Crystal	Space group	System	Functional	Remark	Result
monoclinic ordered HgS0.6Se0.4	Cm, no. 8	ε_[010] = +0.8%, uniaxial	Stillinger-Weber (force field)	-	elastic strain energy 0.322 meV per atom; axial stress under uniaxial loading (tensile positive) 0.490 GPa
Cs2Lu2Bi2S	I4/mmm	+2.4% uniaxial strain along [100], other dimensions held	PET-OMat-S (machine-learned potential)	-	elastic strain energy 5.169 meV per atom; axial stress under uniaxial loading (tensile positive) 1.724 GPa
tetragonal GaFeCr2N	P4/mmm, no. 123	(001)-plane biaxial strain: -1.2%	DFT (PBEsol)	-	elastic strain energy 5.515 meV per atom; ⟨σ_∥⟩ (tension positive) -7.077 GPa
WMoP2Sb2	Cm	+1.2% biaxial strain in the (001) plane	MACE-MPA-0 (machine-learned potential)	-	elastic strain energy 3.285 meV per atom; ⟨σ_∥⟩ (tension positive) 2.450 GPa
Cu2ZnSnS4	I-4	-1.2% uniaxial strain along [110]	r2SCAN meta-GGA	-	elastic strain energy 0.869 meV per atom; axial stress under uniaxial loading (tensile positive) -1.074 GPa
VGe2	P6222	+1% biaxial strain in the (0001) plane	MACE-MPA-0 (machine-learned potential)	-	elastic strain energy 2.532 meV per atom; ⟨σ_∥⟩ (tension positive) 2.699 GPa
1T-PtS2	-	shear strain of +3.38% between the [1-100] and [0001] directions	DFT-LDA	doubtful: it relaxed to a cell whose proportions differ from the given one's by over 8%	elastic strain energy 3.461 meV per atom; shearing stress 1.944 GPa
orthorhombic Au5Ag5Pt2	Pmmm, no. 47	ε_[010] = +1%, uniaxial	MACE-MPA-0 (machine-learned potential)	-	elastic strain energy 0.321 meV per atom; axial stress under uniaxial loading (tensile positive) 0.595 GPa
monoclinic ordered Cd0.5Hg0.25Zn0.25S	Pm, no. 6	(001)-plane biaxial strain: +1.5%	Stillinger-Weber (force field)	-	elastic strain energy 4.004 meV per atom; ⟨σ_∥⟩ (tension positive) 1.793 GPa
orthorhombic Fe3NiO6	Cmmm, no. 65	uniaxial ε_[001] = -4.5%, ε_⊥ = 0	PET-OMat-S (machine-learned potential)	-	elastic strain energy 19.89 meV per atom; axial stress under uniaxial loading (tensile positive) -13.58 GPa
orthorhombic V4Ag3CuO12	Immm, no. 71	(001)-plane biaxial strain: +3%	CHGNet 0.3.0 (machine-learned potential)	-	elastic strain energy 16.39 meV per atom; ⟨σ_∥⟩ (tension positive) 8.191 GPa
cubic InAuPdZr	F-43m, no. 216	(111)-plane biaxial strain: -1%	MACE-MPA-0 (machine-learned potential)	-	elastic strain energy 2.392 meV per atom; ⟨σ_∥⟩ (tension positive) -2.040 GPa
tetragonal GaAgS2	-	(110)-plane biaxial strain: -1.6%	PET-OMat-S (machine-learned potential)	-	elastic strain energy 3.404 meV per atom; ⟨σ_∥⟩ (tension positive) -1.594 GPa
cubic SnTi3	Pm-3m, no. 221	under biaxial strain of +2.4% in the (110) plane, other dimensions fixed	PET-OMat-S (machine-learned potential)	-	elastic strain energy 12.87 meV per atom; ⟨σ_∥⟩ (tension positive) 5.071 GPa
CaNiN	P4/mmm	+1.6% uniaxial strain along [001]	MACE-MPA-0 (machine-learned potential)	-	elastic strain energy 5.261 meV per atom; axial stress under uniaxial loading (tensile positive) 6.957 GPa
NbS3-I	P-1	+1.5% shear strain between [100] and [010]	r²SCAN+D3(BJ)	-	elastic strain energy 0.472 meV per atom; shearing stress 0.530 GPa